Compound  Symmetry  Theory  Result
orthorhombic Hf5MnCo6  No. 71  r2SCAN  site moments (Mn) 3.82 μB
orthorhombic Am2O2(CO3)  No. 63  r2SCAN  site moments (Am) 5.41 μB
tetragonal SrMnNiGe2  No. 119  r2SCAN  site moments (Mn) 3.51 μB; site moments (Ge) -0.09 μB
tetragonal Mn2Pt9Au  No. 123  r2SCAN  site moments (Mn) 4.06 μB
triclinic Ac4Ni3FeO12  No. 2  r²SCAN+U  site moments (Fe) 3.64 μB
tetragonal Ti3MnFe4  No. 123  r2SCAN  site moments (Mn) 3.34 μB
trigonal CsTlNiBr6  No. 149  r²SCAN+U+rVV10  site moments (Ni) 1.65 μB; site moments (Br) 0.04 μB
Tl3Th2PuTe6  C2/m  r²SCAN+rVV10  site moments (Th) 0.22 μB; site moments (Pu) 5.40 μB
triclinic Li2CdFeF6  No. 1  r²SCAN+U  site moments (Fe) 3.44 μB
orthorhombic Y2Al3  No. 71  r2SCAN  site moments (Y) 0.17 μB
Cs2RhCl4F2  C2/m  r²SCAN+rVV10  site moments (Rh) 0.56 μB; site moments (F) 0.07 μB
SrNiZn2Ga  P4/mmm  r2SCAN  site moments (Ni) 0.07 μB